Computed values

Compound & Theory & Remark & Result \\
\hline
lone Fe ad-atom on Zr(0001) & DFT-PBEsol & functionals disagree on its spin & minimum adatom–Zr distance at the TS of the lowest-barrier hop 2.27 Å; height h at the TS of the most favorable hop, above the top atom of the clean surface 1.54 Å; magnitude of the adatom's Hirshfeld magnetic moment (spin only) at the easiest hop's transition state 0.00 μB \\
single H adatom on clean ZrN(100) & r2SCAN+rVV10 & the program warned about an electronic state & d(ad–Zr), shortest, most stable site 1.94 Å; elevation above the unadsorbed surface's outermost atom at the energetically lowest site 2.03 Å; QTAIM (Bader) charge at the minimum-energy site -0.64 e; unsigned Hirshfeld spin moment of the adatom in its ground-state adsorption site 0.00 μB \\